First-principles data

When the As-F pair (As_Si–F_C) in 4H-carborundum (4H polytype, charge +1, spin 1/2, on the hexagonal site of Si and the quasi-cubic site of C, about C1 symmetry, nucleus: C with 3 Si at 1.87 to 1.89 Å and 1 As at 2.00 Å, 4.96 Å from the atom with the most spin) is calculated with HSE, the A_iso(¹³C) is 40.3 MHz, the axial component b of the carbon-13 hyperfine tensor (A∥ = a + 2b) is 4.42 MHz, the local spin population from Voronoi analysis is 0.051 electrons, the spin-up minus spin-down s occupation in the atom's PAW sphere is 0.006 electrons and the l = 1 component of the spin population in the atom's PAW sphere is 0.025 electrons.